DFT results

Bi2WO6 [Pca21] / r2SCAN / density 9.28 g/cm³ / energy above competing phases -44 meV/atom / cohesive energy 5.13 eV/atom [measured: density = 9.5 g/cm³]
GeSe [P3m1] / r2SCAN+D4 / density 4.72 g/cm³ / energy above competing phases 62 meV/atom [measured: GeSe (Pnma): density = 5.6 g/cm³]
Zn2AsI [Pna21] / r2SCAN+rVV10 / density 5.15 g/cm³ / energy above competing phases 4 meV/atom / cohesive energy 2.35 eV/atom
HoLuTcH6 [F-43m] / r2SCAN / density 8.57 g/cm³ / states at Fermi level 0.315 per eV per atom